First-principles data

Q: What does r²SCAN give for hexagonal Ba$_{2}$Ca$_{3}$Si$_{7}$ in P-62m?
A: The density is 3.31 g/cm³, the decomposition energy ΔE$_{d}$ (compound minus competing phases) is 3 meV atom⁻¹, the energy of cohesion is 4.11 eV per atom and the N(E$_{F}$) is 0.24 per eV per atom.

Q: What does PBEsol+DMFT at 600 K, paramagnetic give for tetragonal Cs$_{2}$CdFeO$_{4}$ in I-4 (double counting: following, kelvin: 600)?
A: The PM-phase electronic gap within DMFT is 0.8 eV, the max. long-lived local moment m$_{z}$ (DMFT, PM phase) is 3.8 Bohr magnetons and the maximum root-mean-square z component of the instantaneous local moment in DMFT is 3.89 Bohr magnetons.